DFT results

When one Y atom adsorbed on O-covered TiN(111) (1 ML O at the positions of the next N plane) is calculated with rev-vdW-DF2 (remark: the same calculation in r2SCAN+rVV10 missed its lab check on barriers; an idealized termination), the hopping diffusion barrier in the easiest direction is 0.828 eV.